Simulation summary

Crystal	Symmetry	System	Functional	Remark	Result
CuH10C10P2O2I	C2	-	r2SCAN and r2SCAN+rVV10	signs depend on the cell's orientation	ions' part of the Pockels coefficient (r32) 0.64 pm/V; ions' part of the Pockels coefficient (r61) -0.10 pm/V; ions' part of the Pockels coefficient (r12) -0.27 pm/V; ions' part of the Pockels coefficient (r22) -0.91 pm/V; ions' part of the Pockels coefficient (r41) -0.16 pm/V; ions' part of the Pockels coefficient (r63) -0.17 pm/V
TiAl3-type InPd3	-	absolute temperature 300 K	DFT-r2SCAN	-	frequency below which heat is carried (50%) 87 cm-1; frequency below which heat is carried (90%) 148 cm-1